crystal; symmetry; system; functional; remark; E_vac − E_CBM [eV]
Bi2BrI5; -; sheet; MS2; doubtful; 3.89
Na2LiGaAs2(110) surface; Cmce; 13.9 Å film; PBE+D3; -; 3.17
ordered WS1.5Se0.5; Pmn21; nanosheet, 2 layers; DFT-LDA; doubtful; 4.66
Mg4SSe3; R3m; (11-20) surface, 8.2 Å film; DFT-LDA; -; 3.66